Simulation summary

When LaNpAu4Ge4 (space group Cmmm) is calculated with DFT-PBEsol, the formation enthalpy is -0.21 eV per atom.
We ran DFT-r2SCAN on CuNi2Co7 (space group P3m1) and found that its formation enthalpy is 0.00 eV per atom.
When 4H(a)-TaSe2 is calculated with PET-OMat-S (machine-learned potential) (remark: doubtful: it includes the strain energy of another functional's geometry), the formation enthalpy is -0.80 eV per atom.
We ran DFT (LDA) on SnHgLa4Ag2 (space group Pmmm) and found that its formation enthalpy is -0.47 eV per atom.
When MgIr2Sn2 (space group P-3m1) is calculated with DFT-r2SCAN, the formation enthalpy is -0.35 eV per atom.
We ran DFT-PBEsol on TaWNi12Ga2 (space group I4/mmm) and found that its formation enthalpy is -0.32 eV per atom.
We ran DFT-HSE06 on Pt2Nb3Zr3 (space group R32) (remark: doubtful: it includes the strain energy of another functional's geometry) and found that its formation enthalpy is -0.58 eV per atom.
We ran HSE06+D3(BJ) on Ni5AsTe2 (space group I4/mmm) (remark: doubtful: it includes the strain energy of another functional's geometry) and found that its formation enthalpy is -0.26 eV per atom.
When BaO (Fm-3m) is measured, the formation enthalpy is -133.4 kcal/mol, or -2.892 eV/atom (heat of oxidation per mole of metal). We ran DFT-HSE06 on BaO (space group P42/mnm) and found that its formation enthalpy is -2.56 eV per atom.
We ran PET-MAD-S 1.6 (machine-learned potential) on In3ZnAu2Y2Ca (space group Imm2) and found that its formation enthalpy is -0.74 eV per atom.
We ran optB86b-vdW on SnTa2Te6 (space group C2/m) (remark: doubtful: it includes the strain energy of another functional's geometry) and found that its formation enthalpy is -0.26 eV per atom.
We ran DFT-r2SCAN on β-TaLi3O4 and found that its formation enthalpy is -2.76 eV per atom.
When Sn2RuLa6 (space group P-62m) is calculated with r²SCAN+SOC (remark: doubtful: it includes the strain energy of another functional's geometry), the formation enthalpy is -0.58 eV per atom.
We ran PET-OMat-S (machine-learned potential) on Al2Au6PdNi7 (space group C2) and found that its formation enthalpy is -0.16 eV per atom.
We ran PET-OMat-S (machine-learned potential) on Sc2SiSe (space group R-3m) and found that its formation enthalpy is -1.17 eV per atom.
We ran DFT (LDA) on W4Te5S3 (space group Cm) (remark: doubtful: it includes the strain energy of another functional's geometry) and found that its formation enthalpy is -0.40 eV per atom.